DFT results

CsLaNF [R3m] (+3% uniaxial strain along [11-20], other dimensions held) was studied in DFT (PBE), where its ⟨d$_{NN}$⟩ equals 2.673 Å, its minimum distance from La to its nearest neighbors equals 2.408 Å and its maximum first-shell La–neighbour separation r$_{max}$ equals 2.433 Å.